According to optB88-vdW//rev-vdW-DF2, an adlayer of Cp on Si-terminated tetragonal MoSi2(112) (lateral cell area: 1.65 nm²) (remark: not checked against measurements) has a mean formation energy per adsorbate (0.6 per nm², against CH4(g) and H2(g)) of 4.98 eV, a mean formation energy per adsorbate (1.2 per nm², against CH4(g) and H2(g)) of 4.97 eV, a mean formation energy per adsorbate (1.8 per nm², against CH4(g) and H2(g)) of 5.05 eV, a mean formation energy per adsorbate (2.4 per nm², against CH4(g) and H2(g)) of 5.06 eV, a mean formation energy per adsorbate (3.0 per nm², against CH4(g) and H2(g)) of 5.04 eV and a mean formation energy per adsorbate (3.6 per nm², against CH4(g) and H2(g)) of 5.07 eV.